Task: estimate the PET-OMat-S (machine-learned potential) result for Cs2MoI3Br3 (P3m1) (1 + 1 superlattice).
Answer: θD^el 69.66 K

Task: estimate the SevenNet-0 (machine-learned potential) result for nickel digermanide (NiGe2) (Pnnm).
Answer: θD^el 237.0 K

Q: What does r2SCAN give for Au2InSn (P-6m2) (1 + 1 superlattice)?
A: The θD^el is 166.7 K.

Q: What does PBEsol give for tantalum disilicide (TaSi2) (Fddd)?
A: The θD^el is 493.7 K.
In the lab, TaSi2 (P6222) shows a Debye temperature of 465 K (calorimetric, low-temperature specific heat).

Task: estimate the r2SCAN result for Yb2PdPtSb2 (Pmn21) (2 + 2 superlattice).
Answer: θD^el 218.3 K

Task: estimate the SevenNet-0 (machine-learned potential) result for Ti6SnGeN2 (Amm2) (1 + 1 superlattice).
Answer: θD^el 407.0 K

Task: estimate the PBEsol result for Ti2Co3Ir3 (R-3m) (1 + 1 superlattice).
Answer: θD^el 466.7 K

Task: estimate the PBEsol result for CdSc2O (R-3m).
Answer: θD^el 393.2 K

Q: What does MACE-MPA-0 (machine-learned potential) give for BaSrAu2As2 (P-3m1) (1 + 1 superlattice)?
A: The θD^el is 220.5 K.

Q: What does PBEsol give for Sr3MgSe4 (P4/mmm)?
A: The θD^el is 280.8 K.

Q: What does PET-OMat-S (machine-learned potential) give for PbSi5 (P21/m)?
A: The θD^el is 367.1 K.

Q: What does PBEsol give for Sr2H2O2ClBr (P3m1)?
A: The θD^el is 260.4 K.